| compound | symmetry | system | method | result | measured |
|---|---|---|---|---|---|
| orthorhombic magnesium cadmium zinc arsenide (Mg7Cd3Zn2As8) | Pmm2 | - | DFT (r2SCAN) | ρ 4.34 g cm⁻³; decomposition energy (negative if stable) 24 meV per atom; cohesive energy of the solid 2.58 eV atom⁻¹ | - |
| Lu11AgTa4O28 | P1 | no spin | r²SCANh | ρ 9.59 g cm⁻³ | - |
| rocksalt germanium(II) telluride | - | - | r²SCAN+rVV10 | ρ 6.33 g cm⁻³; decomposition energy (negative if stable) 49 meV per atom; cohesive energy of the solid 3.30 eV atom⁻¹ | density = 5.97 g/cm³ (NaCl type, solid at the melting point); GeTe (R3m): cohesive energy = 589 kJ/mol (heats of formation) |
| tetragonal lutetium niobium nitride (Lu2Nb3N) | P4/nmm | - | DFT (r2SCAN) | ρ 9.89 g cm⁻³; decomposition energy (negative if stable) 72 meV per atom; cohesive energy of the solid 6.08 eV atom⁻¹; density of states at the Fermi level 0.99 per eV per atom | - |
| KLi2Ti4Si8O24 | P-1 | - | DFT (r2SCAN) | ρ 3.04 g cm⁻³; decomposition energy (negative if stable) 19 meV per atom; cohesive energy of the solid 6.28 eV atom⁻¹; density of states at the Fermi level 0.03 per eV per atom | - |
| tetragonal Ir-Be-Zn-Ga compound Ir6BeZnGa4 | P4mm | - | DFT (r2SCAN) | ρ 15.70 g cm⁻³; decomposition energy (negative if stable) 6 meV per atom; cohesive energy of the solid 5.42 eV atom⁻¹ | - |
| Rh2Mo3O12 | R-3 | - | r²SCAN+U | ρ 3.99 g cm⁻³ | - |
| hexagonal magnesium scandium telluride (Mg2Sc2Te5) | P63/mmc | - | r²SCAN+rVV10 | ρ 5.07 g cm⁻³; decomposition energy (negative if stable) 35 meV per atom; cohesive energy of the solid 3.95 eV atom⁻¹ | - |
| trigonal LaC3O | P-3m1 | - | r²SCAN+rVV10 | ρ 5.05 g cm⁻³; decomposition energy (negative if stable) 12 meV per atom; cohesive energy of the solid 7.35 eV atom⁻¹; density of states at the Fermi level 0.26 per eV per atom | - |
| orthorhombic lithium metavanadate | Pnma | - | DFT (r2SCAN) | ρ 3.00 g cm⁻³; decomposition energy (negative if stable) 56 meV per atom; cohesive energy of the solid 5.43 eV atom⁻¹ | LiVO3 (monoclinic, C2/c): density = 3.0005 g/cm³ |
| Bi4AuMo2ReO16 | P1 | - | DFT (r2SCAN) | ρ 7.75 g cm⁻³; decomposition energy (negative if stable) 32 meV per atom; cohesive energy of the solid 4.80 eV atom⁻¹ | - |
| NpB6O12 | P1 | - | r²SCAN+rVV10 | ρ 3.87 g cm⁻³; decomposition energy (negative if stable) 37 meV per atom; cohesive energy of the solid 6.68 eV atom⁻¹ | - |
| monoclinic copper platinum oxide (Cu6PtO8) | C2/m | - | DFT (r2SCAN) | ρ 6.57 g cm⁻³; decomposition energy (negative if stable) 68 meV per atom; cohesive energy of the solid 4.12 eV atom⁻¹; density of states at the Fermi level 0.16 per eV per atom | - |
| orthorhombic indium sesquiselenide | Cmc21 | - | DFT (r2SCAN) | ρ 5.46 g cm⁻³; decomposition energy (negative if stable) -19 meV per atom; cohesive energy of the solid 3.16 eV atom⁻¹ | In2Se3 (hexagonal): density = 5.8 g/cm³ (298 K); In2Se3 (phase not stated): cohesive energy = 3.05 eV per atom (heats of formation) |
| CaHfO3 | R3c | - | DFT (r2SCAN) | ρ 6.81 g cm⁻³; decomposition energy (negative if stable) 16 meV per atom; cohesive energy of the solid 7.03 eV atom⁻¹ | - |
| monoclinic RbAgZrTeS2 | P21/m | - | DFT (r2SCAN) | ρ 4.89 g cm⁻³; decomposition energy (negative if stable) 16 meV per atom; cohesive energy of the solid 4.20 eV atom⁻¹; density of states at the Fermi level 0.10 per eV per atom | - |